HSE run on tetragonal rutile tin(IV) oxide, gallium dopant on a tin site (Ga_Sn), charge 0, spin 1/2, about C2v symmetry, nucleus: Sn with 6 O at 2.05 to 2.09 Å, 3.72 Å from the atom with the most spin, mean of 2 alike finished: net spin on the atom (in its Voronoi cell) = 0.000 electrons
rev-vdW-DF2//r²SCAN+rVV10 run on bare InP(110), reaction Mg (adatom) + In (top layer) → Mg (top layer) + In (adatom) (an adatom's exchange into the top layer), 1.47 nm² surface cell (remark: not checked against measurements; its electronic state is in doubt) finished: activation barrier = 0.73 eV, reverse barrier = 1.44 eV, overall barrier (largest rise from any state to a later one) = 0.81 eV
r²SCAN + SOC run on SnNi3 (space group Pmmn), a < b setting (remark: not checked against measurements) finished: squared Drude plasma energy (along a) = 23.0 eV², squared Drude plasma energy (along b) = 16.3 eV², squared Drude plasma energy (along c) = 21.0 eV²
PBE0-D3(BJ)//ωB97X-D3(BJ) run on gas-phase dissociation Ti(NEtMe)2 → Ti(NEtMe) + NEtMe (remark: not checked against measurements; a ground state's spin is unsure) finished: bond dissociation energy at 0 K = 3.45 eV
B2GP-PLYP-D3(BJ)//ωB97X-D3(BJ) run on gas-phase dissociative ionization e⁻ + MoO2(NEt2) → MoO2⁺ + NEt2 + 2 e⁻ (remark: not checked against measurements; spin-contaminated) finished: thermochemical threshold energy at 0 K = 12.64 eV
GGA-PBEsol run on rutile TiO2 with 1 Ti replaced by Zr in a supercell of 16 formula units, stress-free, space group Fmm2, the ideal rutile cell's axes a ≤ b, single domain at 0 K and fixed strain (remark: the same calculation in r2SCAN+rVV10 missed its lab check; a very soft mode makes the permittivity uncertain along one axis; functionals disagree over twofold along one direction; functionals disagree on whether it's polar; the cell is polar, so this may be a frozen ferroelectric's response; undoped rutile TiO2 comes out much too soft) finished: mean static permittivity = 580, static permittivity along a = 640, static permittivity along b = 640, static permittivity along c = 458
harmonic transition-state theory on rev-vdW-DF2 run on dissociation step *I2 → 2 *I on the (110) facet of RhAl terminated by both Al and Rh (remark: this method missed its lab check on barriers; no saddle, as the path falls straight to the products; a reactant or product has no intact minimum) finished: log10 of the backward rate constant in s⁻¹ (300 °C, per site at unit coverages) = 3.5
HSE run on V2Nb4Si5 (space group Ibam), crystal structure from r2SCAN, cell edges c, a, b in order of increasing length finished: mean Fermi velocity = 3.47 ×10⁵ m/s
r²SCAN run on amorphous In-Ga-Zn oxide (In:Ga:Zn = 2:1:2), O atom (bonded to 2 In and 1 Zn; 3.35 Å from the defect) at interstitial H (charge -1; as H on metal; nearest metals Zn at 1.7 Å, Zn at 1.7 Å, In at 2.7 Å, In at 3.2 Å and Zn at 3.4 Å) (remark: such values missed their lab check; a learned potential made the glass; usually not the lowest form at this charge) finished: quadrupole coupling C_Q of ¹⁷O = 4.35 MHz, field-gradient asymmetry η = 0.70
r²SCAN+rVV10 run on Pca2_1 ZrO2 (110) slab in vacuum (12 cation layers), polar axis ∥ c, adsorbate-free (remark: not checked against measurements) finished: mean bond length in cation layer 1 (counted from the surface, mean of both faces) = 2.075 Å, mean bond length in cation layer 2 (counted from the surface, mean of both faces) = 2.143 Å, mean bond length in cation layer 3 (counted from the surface, mean of both faces) = 2.144 Å, mean bond length in cation layer 4 (counted from the surface, mean of both faces) = 2.148 Å, mean bond length in cation layer 5 (counted from the surface, mean of both faces) = 2.148 Å, mean bond length in cation layer 6 (counted from the surface, mean of both faces) = 2.148 Å
r²SCAN run on hexagonal rhenium diboride (remark: not checked against measurements) finished: product ρλ of resistivity and mean free path (constant mean free path, along a) = 17.7 ×10⁻¹⁶ Ω m², product ρλ of resistivity and mean free path (constant mean free path, along c) = 6.33 ×10⁻¹⁶ Ω m², product ρλ of resistivity and mean free path (constant mean free path, averaged over directions) = 11.1 ×10⁻¹⁶ Ω m²
HSE run on 3R-moly disulfide, germanium dopant on a sulfur site (Ge_S), substitutional site 3a, coordination number 3 with Mo ligands, mean bond length at the site 2.40 Å finished: transition level above valence band (-1/-2) = 0.86 eV, transition level below conduction band (-1/-2) = 0.48 eV
HSE06 on r²SCAN geometries run on low-density amorphous InGaZnO4 (5.24 g/cm³), O atom (bonded to 2 In and 2 Zn; 2.76 Å from the defect) at an O vacancy holding two H (charge 0; as two H on metals; the missing O was bonded to 2 Ga and 1 Zn; nearest metals Ga at 1.9 Å, Zn at 2.1 Å, Ga at 2.2 Å, In at 3.4 Å and Ga at 3.7 Å) (remark: such values missed their lab check; a learned potential made the glass) finished: quadrupole coupling C_Q of ¹⁷O = -1.91 MHz
r²SCAN-D4//ωB97X-D3(BJ) run on SbOCl2⁺ (rearranged) + Cl + 2e⁻ channel in the electron ionization of gas-phase SbOCl3 (remark: not checked against measurements) finished: thermochemical threshold energy at 0 K = 12.03 eV
HSE06 (partly with r²SCAN force constants) + T-matrix and Boltzmann transport run on zinc-blende GaAs (space group F-43m), Fe on Ga's site, neutral, 5 unpaired electrons, 1e20 defects/cm³ (remark: the same calculation in r2SCAN missed its lab check; leaves out scattering by the defect's spin or reorientation; the change in the bonds probably reaches beyond the atoms calculated) finished: lattice thermal conductivity at 300 K (with only the defect's mass change) = 45.2 W/(m K), lattice thermal conductivity at 300 K (with only the defect's force-constant change) = 37.1 W/(m K)
LAK on r²SCAN geometries run on Ga2O3 in the amorphous phase, O atom (bonded to 3 Ga; 3.39 Å from the defect) (the lower in coupling of 2 such) at interstitial H (charge -1; as a hydroxyl; nearest metals Ga at 2.0 Å, Ga at 2.5 Å, Ga at 2.5 Å, Ga at 3.1 Å and Ga at 3.7 Å) (remark: such values missed their lab check; a learned potential made the glass; metals trap two of the electrons, and in HSE06 such forms are almost never as stable as charge +1) finished: quadrupole coupling C_Q of ¹⁷O = 5.31 MHz
detailed balance with unit sticking on r²SCAN+rVV10//rev-vdW-DF2 run on SiCl3OCH(CH2N(CH3)2)(CH3) adsorbed on Ni/Si-terminated NiSi(111) (remark: the same calculation in rev-vdW-DF2 missed its lab check on binding energies) finished: log10 of the desorption rate constant in s⁻¹ (200 °C) = 2.0, log10 of the desorption rate constant in s⁻¹ (300 °C) = 4.9, log10 of the desorption rate constant in s⁻¹ (400 °C) = 7.0
LDA run on monoclinic (P21/c) HfO2 with Ga on 12.5% of the cation sites and Ta on 12.5% of the cation sites, stress-free, one quasi-random Hf24Ga4Ta4O64 cell (remark: not checked against measurements) finished: energy relative to the polar Pca21 phase = -53.2 meV per formula unit
GGA-PBEsol run on body-centered cubic wolfram (remark: not checked against measurements) finished: Fermi surface area summed over both spins = 38.8 Å⁻², mean Fermi velocity = 9.83 ×10⁵ m/s, density of states at the Fermi level = 0.440 states/(eV atom)
r²SCAN with HSE06 band edges run on ferroelectric lithium metaniobate (space group R3c), tin dopant on a lithium site (Sn_Li) (remark: the host's gap is unsure) finished: transition level above valence band (+3/+1) = 4.19 eV, transition level below conduction band (+3/+1) = 0.84 eV
HSE06 on r²SCAN geometries run on a-In-Zn-O (cation ratio In:Zn = 1:2), O atom (bonded to 1 In and 3 Zn at 1.94 to 2.14 Å) (the higher in coupling of 2 such), pristine, quenched model 2 (remark: such values missed their lab check; a learned potential made the glass) finished: quadrupole coupling C_Q of ¹⁷O = 3.26 MHz
rev-vdW-DF2//r²SCAN+rVV10 run on Ta(NtBu)(NEt2)3 adsorbed on hydroxylated monoclinic HfO2(-111), with 2.3 terminal OH and 2.3 bridging OH per nm², not dissociated, surface concentration 0.57E14 cm-2 (remark: not checked against measurements; at best metastable, as a reacted form is lower in r2SCAN+rVV10) finished: adsorption energy (negative if bound) = -1.18 eV
r²SCAN run on In2O3 in the amorphous phase, In atom (bonded to 5 O; 3.04 Å from the defect) at an O vacancy (charge 0; the missing O was bonded to 3 In; nearest metals In at 1.5 Å, In at 1.8 Å, In at 3.0 Å, In at 3.6 Å and In at 3.7 Å) (remark: not checked against measurements; a learned potential made the glass; with the core hole its sign may differ) finished: initial-state In 1s binding-energy shift (relative to its element's mean in the defect-free film) = 0.20 eV, initial-state In 1s binding-energy shift (relative to the same atom without the defect) = 0.38 eV
r²SCAN+rVV10//rev-vdW-DF2 run on Al(N(CH3)2)Cl* → AlCl* + N(CH3)2* on the Al-terminated Al3Ta(110) surface (remark: this method puts whole depositions too far uphill) finished: reaction energy (each species adsorbed separately) = 0.79 eV